Calculated properties

a free-standing (110) film of 6 cation layers cut from rutile (P42/mnm) TiO2 (2×1 cell, bare, doped with 1 Ba for Ti and 1 O vacancy per 38 Å² cell, dopants in the outermost cation layer) was studied in r2SCAN on r2SCAN+rVV10 geometries (remark: the same calculation in r2SCAN+rVV10 missed its lab check), where its E_seg of Ba referenced to the middle of the film, negative = favorable equals -1.465 eV per Ba.
Within one-shot HSE06 on r2SCAN+rVV10 orbitals and geometries, an M-phase (P21/c) Hf0.5Zr0.5O2 (-111) film with 6 layers of metal ions and vacuum on both sides (Hf/Zr alternating planes, non-passivated, 1 Ba_Hf and 1 V_O in each 44 Å² cell, dopants placed in the second cation layer) (remark: the same calculation in r2SCAN+rVV10 missed its lab check) is found to have an E_seg of Ba referenced to the middle of the film, negative = favorable of -0.229 eV per Ba.